{"formula": "the transition state in the aqueous cleavage of the Zn-Te bond of Zn(OH)(H2O)2-TeH (a cluster model of ZnTe) by acid hydrolysis with H3O⁺", "case": "3 further explicit waters, etchant at 1 mol/L, hydrolysis; at this point: Zn-Te breaks", "xc": "B3LYP-D4/C-PCM", "interatomic distance r(Zn-Te) for the bond to the departing group [Å]": 3.631, "magnitude of the unstable-mode frequency [1/cm]": 45}